Computed values

Ag$_3$NSeO$_3$(10-11) surface [No. 161], outermost layer a half-occupied layer of O, subsurface O and Ag, from the bulk band edges; r²SCAN; EA 4.75 eV
ordered AgIn$_{0.5}$Ga$_{0.5}$Se$_2$ [No. 82], Mg dopant on an In site, in the growth that favours it most; r2SCAN+rVV10 with HSE06 band edges; formation energy (E$_F$ = E$_g$/2) 0.39 eV